Computed values

| Crystal | Symmetry | System | Method | Electron affinity χ [eV] |
|---|---|---|---|---|
| ordered Hf0.5Ti0.5O2 | P2_12_12 | (010)-oriented surface, film thickness 10.1 Å | DFT-PBE | 3.9 |
| tetragonal silver gallium disulfide | - | (110)-oriented surface, film thickness 6.1 Å | HSE06+D3(BJ)-ATM | 3.7 |
| Li5NCl2 | R-3m | (11-20)-oriented surface, film thickness 7.2 Å | r²SCAN+D3(BJ) | 1.5 |
| Al2SeS | Pmn21 | (100) surface, 3.7 Å film | HSE06@PBE | 3.1 |